Crystal & Symmetry & Case & Method & Remark & Defect formation energy at mid-gap [eV] \\
\hline
TiMg3BaN4 & Cm & Dy at the Ba position, under the most favorable growth conditions for the defect & r²SCAN with HSE06 band edges & further charges may be stable & 1.25 \\
Zr7Sr2O16 & R-3 & Zr vacancy, Wyckoff site 18f, x = 0.0, y = 0.37, z = 0.89, optimal growth conditions for forming this defect & r²SCAN with HSE06 band edges & - & 2.28 \\
ReNa3Rb2O6 & C2/m & Mg at the Na position, lattice site 4h, frac. coords 0 0.17 0.5, in the growth limit where the defect forms most readily & r²SCAN with HSE06 band edges & further charges may be stable & 0.09 \\
double perovskite lanthanum zinc titanate & - & O vacancy, Wyckoff 4e, fractional coordinates (0.34, 0.22, 0.04), defect formation energy minimized over allowed chemical potentials & r²SCAN with HSE06 band edges & - & 0.74 \\
CdCu2GeTe3S & Cm & H interstitial, under the most favorable growth conditions for the defect & r²SCAN+rVV10 with HSE06 band edges & further charges may be stable & 1.65 \\
MgCu2SiTeSe3 & Cm & Dy at the Cu position, under the most favorable growth conditions for the defect & r²SCAN with HSE06 band edges & further charges may be stable & 3.23 \\
GaHg2AgS4 & I-42m & F at the S position, under the most favorable growth conditions for the defect & r²SCAN with HSE06 band edges & further charges may be stable & 0.42 \\
BiSb3Se6 & P2_1/m & Te at the Sb position, Wyckoff 2e, fractional coordinates (0.35, 0.25, 0.93), defect formation energy minimized over allowed chemical potentials & r²SCAN+rVV10 with HSE06 band edges & - & 0.31 \\